Crystal; Symmetry; Case; Method; Result; experiment
AcZnPO; P4/nmm; temperature: 300; PBEsol; "κ_L in the highest-conductivity direction (BTE, PBEsol, 300 K) 10.22 W/(m K); smallest principal value of the PBEsol lattice thermal conductivity tensor at 300 K 3.10 W/(m K); ratio of highest to lowest directional phonon thermal conductivity at 300 K calculated with PBEsol 3.3; PBEsol-BTE mean phonon thermal conductivity at 300 K neglecting phonon-isotope scattering 7.96 W/(m K); mean relative phonon linewidth at 300 K (BTE, PBEsol) 1.8 %; phonon mean free path at 50% cumulative lattice thermal conductivity at 300 K (BTE, PBEsol) 30.2 nm"; -
anatase HfO2; -; temperature: 300; PBEsol; "κ_L in the highest-conductivity direction (BTE, PBEsol, 300 K) 17.39 W/(m K); smallest principal value of the PBEsol lattice thermal conductivity tensor at 300 K 7.19 W/(m K); ratio of highest to lowest directional phonon thermal conductivity at 300 K calculated with PBEsol 2.4; PBEsol-BTE mean phonon thermal conductivity at 300 K neglecting phonon-isotope scattering 14.03 W/(m K); mean relative phonon linewidth at 300 K (BTE, PBEsol) 1.6 %; phonon mean free path at 50% cumulative lattice thermal conductivity at 300 K (BTE, PBEsol) 34.7 nm"; -
NaRhO2; P63/mmc; temperature: 300; PBEsol; "κ_L in the highest-conductivity direction (BTE, PBEsol, 300 K) 41.40 W/(m K); smallest principal value of the PBEsol lattice thermal conductivity tensor at 300 K 6.41 W/(m K); ratio of highest to lowest directional phonon thermal conductivity at 300 K calculated with PBEsol 6.5; PBEsol-BTE mean phonon thermal conductivity at 300 K neglecting phonon-isotope scattering 29.78 W/(m K); mean relative phonon linewidth at 300 K (BTE, PBEsol) 0.9 %; phonon mean free path at 50% cumulative lattice thermal conductivity at 300 K (BTE, PBEsol) 43.8 nm"; -
KIrSeS; P3m1; temperature: 300; PBEsol; "κ_L in the highest-conductivity direction (BTE, PBEsol, 300 K) 15.56 W/(m K); smallest principal value of the PBEsol lattice thermal conductivity tensor at 300 K 2.36 W/(m K); ratio of highest to lowest directional phonon thermal conductivity at 300 K calculated with PBEsol 6.6; PBEsol-BTE mean phonon thermal conductivity at 300 K neglecting phonon-isotope scattering 11.32 W/(m K); mean relative phonon linewidth at 300 K (BTE, PBEsol) 0.8 %; phonon mean free path at 50% cumulative lattice thermal conductivity at 300 K (BTE, PBEsol) 48.0 nm"; -
huntite-type YAl3(BO3)4; -; temperature: 300; PBEsol; "κ_L in the highest-conductivity direction (BTE, PBEsol, 300 K) 9.85 W/(m K); PBEsol-BTE mean phonon thermal conductivity at 300 K neglecting phonon-isotope scattering 9.04 W/(m K); relative contribution of four-phonon processes to the scattering of heat-carrying modes at 300 K, from the Boltzmann transport equation with the PBEsol functional 8 %; phonon mean free path at 50% cumulative lattice thermal conductivity at 300 K (BTE, PBEsol) 16.0 nm; lattice thermal conductivity along the a axis at 300 K from the Boltzmann transport equation with the PBEsol functional 8.57 W/(m K); lattice thermal conductivity along the b axis at 300 K from the Boltzmann transport equation with PBEsol 8.57 W/(m K)"; thermal conductivity = 11.891 W/(m K) (single crystal, along a)
β-PtO2; Pnnm; temperature: 300; PBEsol; "κ_L in the highest-conductivity direction (BTE, PBEsol, 300 K) 212.48 W/(m K); PBEsol-BTE mean phonon thermal conductivity at 300 K neglecting phonon-isotope scattering 145.84 W/(m K); relative contribution of four-phonon processes to the scattering of heat-carrying modes at 300 K, from the Boltzmann transport equation with the PBEsol functional 4 %; phonon mean free path at 50% cumulative lattice thermal conductivity at 300 K (BTE, PBEsol) 167.7 nm"; -
RaTiN2; P4/nmm; temperature: 300; PBEsol; "κ_L in the highest-conductivity direction (BTE, PBEsol, 300 K) 8.67 W/(m K); lowest directional κ_L at 300 K from the PBEsol phonon Boltzmann transport equation 4.24 W/(m K); ratio of highest to lowest directional lattice thermal conductivity at 300 K from the Boltzmann transport equation with PBEsol 2.05; PBEsol-BTE mean phonon thermal conductivity at 300 K neglecting phonon-isotope scattering 7.22 W/(m K); mean relative phonon linewidth at 300 K (BTE, PBEsol) 2.1 %; ratio of off-diagonal to total phonon thermal conductivity at 300 K in a PBEsol BTE calculation 2 %"; -
Al2UO6; P-31m; temperature: 300; PBEsol; "κ_L in the highest-conductivity direction (BTE, PBEsol, 300 K) 20.97 W/(m K); lowest directional κ_L at 300 K from the PBEsol phonon Boltzmann transport equation 20.75 W/(m K); ratio of highest to lowest directional lattice thermal conductivity at 300 K from the Boltzmann transport equation with PBEsol 1.01; PBEsol-BTE mean phonon thermal conductivity at 300 K neglecting phonon-isotope scattering 20.85 W/(m K); mean relative phonon linewidth at 300 K (BTE, PBEsol) 1.0 %; phonon mean free path at 50% cumulative lattice thermal conductivity at 300 K (BTE, PBEsol) 66.3 nm"; -